{"compound": "H_i in a-In-Hf-Zn-O (In:Hf:Zn = 3:1:2)", "system": "realization no. 1 of the 145-atom cell", "method": "HISS + transition-state theory with r2SCAN prefactors", "remark": "a learned potential made the glass; the activation energy is too high, to judge by measurements on In-Ga-Zn oxides", "diffusion activation energy of the defect (charge state +1, 100–400 °C) [eV]": 1.06, "log10 of the pre-exponential factor of the diffusion coefficient in cm²/s, q = +1, from 100 to 400 °C": -2.9}
{"compound": "interstitial hydrogen in amorphous indium tungsten oxide (In:W = 5:1)", "system": "average of all samples", "method": "HSE06 + transition-state theory with r2SCAN prefactors", "remark": "a learned potential made the glass; the activation energy is too high, to judge by measurements on In-Ga-Zn oxides", "diffusion activation energy of the defect (charge state +1, 100–400 °C) [eV]": 1.31}